DFT results

According to r2SCAN+rVV10 with HSE06 band edges, tetragonal barium titanate (100) deposited on rhombohedral MgAl2Se4(0001) has a valence offset (film less substrate) of -1.77 eV and a conduction offset (film less substrate) of -0.45 eV.
According to r2SCAN+rVV10 with HSE06 band edges, cubic aluminum arsenide (100) deposited on cubic gallium arsenide (100), fit 2 has a valence offset (film less substrate) of -0.61 eV. In experiments on the interface of AlAs with GaAs, the valence band offset is 0.4 eV (in size, (110) face, GaAs grown on AlAs, approximate, XPS).
According to r2SCAN+rVV10 with HSE06 band edges, I-42m Cu2WS4(001) on P-3m1 Er2O2Se(01-11) (remark: 4f levels left out) has a valence offset (film less substrate) of -1.33 eV and a conduction offset (film less substrate) of -2.00 eV.
At the r2SCAN+rVV10 with HSE06 band edges level, rhombohedral cadmium cyanamide (01-12) deposited on cubic zinc telluride (100) shows a valence offset (film less substrate) of -1.18 eV and a conduction offset (film less substrate) of 0.38 eV.